First-principles data

C₁₅H₁₅FN₂O₂ (P1̄) was studied in r2SCAN+rVV10, where its DOS effective mass md* of the conduction band equals 12 m₀, its conduction band effective density of states Nc at 300 K equals 9.9e+20 cm⁻³, its energy separation to the next conduction band equals 0.00 eV, its hole mass equals 17 m₀, its effective hole mass for density of states calculations equals 11 m₀ and its VB effective density of states at 300 K equals 9.2e+20 cm⁻³. C₉H₇CrNO₃ (P1̄) was studied in r2SCAN+rVV10, where its DOS effective mass md* of the conduction band equals 8.6 m₀, its conduction band effective density of states Nc at 300 K equals 6.3e+20 cm⁻³, its energy separation to the next conduction band equals 0.14 eV, its hole mass equals 39 m₀, its effective hole mass for density of states calculations equals 19 m₀ and its VB effective density of states at 300 K equals 2.1e+21 cm⁻³. Within r²SCAN, Sr₃CaPa₂N₆ (C2/m) is found to have a DOS effective mass md* of the conduction band of 0.72 m₀, a conduction band effective density of states Nc at 300 K of 1.5e+19 cm⁻³, an energy separation to the next conduction band of 0.54 eV, a hole mass of 2.2 m₀, an effective hole mass for density of states calculations of 4.6 m₀ and a VB effective density of states at 300 K of 2.5e+20 cm⁻³. C₆H₁₄O₂S₂ (P1̄) was studied in r2SCAN+rVV10, where its DOS effective mass md* of the conduction band equals 4.1 m₀, its conduction band effective density of states Nc at 300 K equals 2.1e+20 cm⁻³, its energy separation to the next conduction band equals 0.41 eV, its hole mass equals 4.0 m₀, its effective hole mass for density of states calculations equals 4.0 m₀ and its VB effective density of states at 300 K equals 2e+20 cm⁻³.